First-principles data

[HSE06] CsMgVI6 (C2): theoretical electronic band gap = 1.84 eV
[r²SCAN] Ni2Ta11Se8 (Pnnm): shortest Ni–Ta bond length = 2.48 Å, shortest Ta–Se bond length = 2.54 Å
[r²SCAN] AuGe(PO4)2 (C2/m): convex hull distance ΔE_hull = 82 meV atom⁻¹, cohesive energy per atom = 4.83 eV atom⁻¹, ρ = 5.29 g/cm^3, formation energy with SOC = -1.766 eV atom⁻¹
[r²SCAN] NdFe4Al8 (I4/mmm): mean imaginary dielectric constant ε₂ due to interband transitions at wavelengths of 800 to 2500 nm = 32